First-principles data

Within HSE06, interstitial H near the β-Ga2O3(-201)/a-SiO2 interface (depth of 1.6 Å in amorphous SiO2 from interface 2, 1 O neighbor(s) in charge state +1, 1 Ga neighbor(s) in charge state -1) (remark: one site in one model; the H stays a proton, with its electrons on the stack's own atoms; this method missed its lab check) is found to have an isotropic Ga-69 hyperfine coupling of the atom with the most spin (charge state 0) of 2412.0 MHz. an N vacancy plus H close to the interface between Al2SiO5 and the (0001) face of GaN (0.8 Å deep in GaN, interface 2, N-face (000-1) GaN/Al2SiO5) was studied in HSE06 (remark: one site in one model; its depth differs with its charge; this method missed its lab check), where its isotropic Ga-69 hyperfine coupling of the atom with the most spin (charge state -1) equals 1878.9 MHz. a near-interface interstitial H atom in the Al2O3-on-In0.5Ga0.5As(110) stack (0.1 Å into the amorphous Al2O3 from interface 2, the lower (110) face of In0.5Ga0.5As against Al2O3, bonded to 1 As at charge +1, bonded to 1 As at charge -1) was studied in HSE06 (remark: one site in one model; this method missed its lab check), where its isotropic Ga-69 hyperfine coupling of the atom with the most spin (charge state 0) equals 3000.8 MHz.